First-principles data

PBEsol run on Si: silicon with 1 As added and 3 Si removed, in charge state −2, structure 87ce25 finished: energy difference ΔE with respect to the starting configuration = -0.80 eV